When the Ca–Mn complex (Ca_{Ga}–Mn_{Ga}) in GaN (charge 0, spin 3/2, about Cs symmetry, nucleus: Ga with 4 N at 1.94 to 2.03 Å, 3.15 Å from the atom with the most spin) is calculated with r2SCAN on HSE06 geometries, the ⁶⁹Ga nuclear quadrupole coupling eQV_zz/h is 19.3 MHz and the spin density integrated over the atom's Voronoi cell is 0.006 electrons.
We ran r2SCAN on HSE06 geometries on the Li–Sn complex (Li_{Ga}–Sn_{Ga}) in β-Ga2O3 (space group #12) (charge 0, spin 1/2, on the Ga site with 6 O at a mean 2.00 Å and the Ga site with 6 O at a mean 2.00 Å, about C1 symmetry, nucleus: Ga with 6 O at 1.93 to 2.05 Å, 2.05 Å from the atom with the most spin) and found that its ⁶⁹Ga nuclear quadrupole coupling eQV_zz/h is 17.1 MHz and its spin density integrated over the atom's Voronoi cell is -0.007 electrons.